First-principles data

According to r2SCAN, a (1 3 1)-oriented TiNb$_2$C$_3$ surface [C2/c, No. 15] has a surface energy of 1.7 J/m2.
At the r2SCAN level, a (1 1 1)-oriented B-Ta$_2$O$_5$ surface shows a surface energy of 1.0 J/m2.
According to r2SCAN, a (01$\bar{1}$1)-oriented CaBeO$_2$ surface [P3$_1$21, No. 152] has a surface energy of 1.4 J/m2.
According to r2SCAN+rVV10, the (20-3) surface of Te3Se [C2/m] has a surface energy of 0.3 J/m2.